Computed values

Calculations on a Fe3 Ir1(100) slab in P4/mmm (outermost layer FeIr, subsurface 2 Fe) with r2SCAN yield a work function φ of 5.05 eV.
Calculations on the (111) surface of Zr3Au2Al in Fd-3m (ending in half a plane of Al over Au) with r2SCAN yield a work function φ of 4.17 eV.